[RPBE on rescaled r2SCAN geometries] Cu (Fm-3m), C-C pair (interstitial C), 108-site supercell, 1.34 Å apart, sharing 3 host neighbours, one C beside 4 Cu, one C beside 6 Cu (remark: not checked against measurements): binding energy of the complex (positive if association is favoured) = 0.026 eV
[r²SCAN] Al (No. 225), F-O complex (off-center substitutional F at the Al site, interstitial O), pair at 3.21 Å in a cell of 108 lattice sites, no bridging host atoms, 3 Al in the first shell of F, 3 in that of O (remark: not checked against measurements; may include binding to the vacancy beside F; the interaction reaches far, so further shells and periodic images may matter): binding energy of the complex (positive if association is favoured) = 0.222 eV